With r²SCAN+rVV10, we obtain for C6H11NO4 (C2) an electric field gradient Vzz at N of 2.88 ×10²¹ V/m², an electric field gradient asymmetry η at the nitrogen nucleus of 0.63, an absolute value of the nuclear quadrupole coupling constant of nitrogen of 1.42 MHz and a highest ν_NQR(N) of 1.29 MHz.
Calculations on Ti3InN (C2/m) with DFT (r2SCAN) yield a bulk elastic modulus of 142 GPa.
Calculations on Ti3GaC (Pmmm) with DFT (r2SCAN) yield a 3d orbital population per Ti atom (occupied states) of 2.8, a centroid of the occupied Ti 3d PDOS (EF = 0) of -2.07 eV, a 4s orbital population per Ga atom (occupied states) of 1.2, a centroid of the occupied Ga 4s PDOS (EF = 0) of -6.71 eV, a 4p orbital population per Ga atom (occupied states) of 2.6 and a centroid of the occupied Ga 4p PDOS (EF = 0) of -2.55 eV.
Calculations on Ag2AuF6 (P21/c) with DFT (r2SCAN) yield an average Bader charge of Ag of 1.09 e, an average Bader charge of Au of 1.51 e and an average Bader charge of F of -0.61 e.
Calculations on YbP5 (P21) with DFT (r2SCAN) yield an absolute local spin moment on Yb including SOC of 0.36 Bohr magnetons.
With DFT (r2SCAN), we obtain for Ca3RhSi3 (Cmcm) a reflectivity at 450 nm of 43 %, a reflectivity at 550 nm of 51 %, a reflectivity at 633 nm of 47 % and a reflectivity at 650 nm of 47 %.
With DFT (r2SCAN), we obtain for Hf8C4N (R-3m) (remark: metallic, and in good metals electrons carry most of the heat) a bulk-to-shear modulus ratio of 1.92, a longitudinal sound velocity of 4.73 km s⁻¹, a shear-wave speed cs of 2.63 km s⁻¹, a vm of 2.92 km s⁻¹, a Debye temperature of 353 K and a glass limit of κ_lat of 0.91 W/m-K.
With DFT (r2SCAN), we obtain for Ce3Am2O10 (C2/m) an absolute local spin moment on Am including SOC of 4.43 Bohr magnetons.
With r²SCAN+rVV10, we obtain for FeRhSe2 (P-4m2) a formation energy per atom of -0.29 eV atom⁻¹.
Calculations on MgScAlS4 (Imma) with DFT (r2SCAN) yield a second-order elastic constant C11 of 146 GPa, a second-order elastic constant C12 of 44.9 GPa, a second-order elastic constant C13 of 66.0 GPa, a second-order elastic constant C22 of 149 GPa, a second-order elastic constant C23 of 62.5 GPa and a second-order elastic constant C33 of 125 GPa.
Calculations on SrCa3La2Sb2O12 (P1) with DFT (r2SCAN) yield a ΔE_hull of 0.0 meV per atom, an E_coh of 5.67 eV atom⁻¹, a theoretical density of 5.51 g/cm³ and a DFT+SOC formation energy of -2.913 eV atom⁻¹.
With r²SCAN+rVV10, we obtain for TiIrSe4 (C2/m) a σ_abs/V for a small spherical nanoparticle in water at λ = 400–700 nm of 12 μm²/μm³ and a σ_abs/V for a small spherical nanoparticle in water at λ = 700–1350 nm of 4.9 μm²/μm³.